First-principles data

According to HSE06, oxygen vacancy with incorporated fluorine near the interface between amorphous HfO₂ and the amorphous Al₂O₃ beneath it (d_int = 1.9 Å (in a-HfO₂, from interface #1)) (remark: one site in one model; not checked against measurements) has a F binding energy relative to interstitial F 5.2 Å into a-HfO₂, positive if bound, E_F at the CBM of a-HfO₂ of -1.49 eV.